Calculated properties

Formula & System & Method & Remark & Defect segregation energy with respect to bulk RuAl (negative = bound) [eV] \\
\hline
diffusion of the Al vacancy along the coincidence interface of RuAl(110) with Si-terminated 3C-SiC(111) & matched at 13:20 surface cells, rotated by 16.1°, SiC strained by 0.8% and -1.3% & RPBE & the same calculation in r2SCAN missed its lab check; an idealized interface; not relaxed in its magnetic state & -1.36 \\
diffusion of the Al vacancy along the Σ9 (221)[1-10] symmetric tilt grain boundary in CsCl-type RuAl & - & DFT-r2SCAN & not checked against measurements; not relaxed in its magnetic state & -1.14 \\